First-principles data

Mo(C6H6)2(g) + 9 CH3OH(g) → Mo(s) + 9 CO(g) + 12 CH4(g) by CCSD(T) with measured sublimation enthalpies → ΔH(298 K) of reaction -4.37 eV
reaction IrCp(CO)2(g) + 5 (CH3)2NNH2(g) → Ir(s) + 5 CH3NCH2(g) + 5 HCN(g) + 2 CO(g) + 15/2 H2(g) by ωB97M(2) with measured sublimation enthalpies (remark: the same calculation in ωB97M-V missed its lab check) → ΔH(298 K) of reaction 7.39 eV
reaction Rh(MeCp)(chd)(g) + 1/2 chd(g) → Rh(s) + 5/2 C6H6(g) + 2 H2(g), chd: 1,3-cyclohexadiene by CCSD(T) with measured sublimation enthalpies → ΔH(298 K) of reaction -0.41 eV
reaction RuCp2(g) + 25/2 O2(g) → Ru(s) + 10 CO2(g) + 5 H2O(g) by ωB97M(2) with measured sublimation enthalpies (remark: the same calculation in ωB97M-V missed its lab check) → ΔH(298 K) of reaction -54.32 eV